[r²SCAN] ZnGeF6 (R-3): formation energy per atom = -2.7 eV atom⁻¹
[r²SCAN] La3AlGe3 (Imm2) (remark: the magnetic order is undecided): magnetic moment per atom = 0.1 μ_B/atom
[GGA-PBEsol] Sc5Se4S (I4/m): formation energy per atom = -1.8 eV atom⁻¹
[r²SCANh] K2TeO3 (P-3): calculated minimum direct band gap = 4.89 eV, calculated band-gap energy (incl. SOC) = 4.66 eV, density ρ = 3.51 g/cm³, energy above the lowest-energy combination of other phases = -103 meV per atom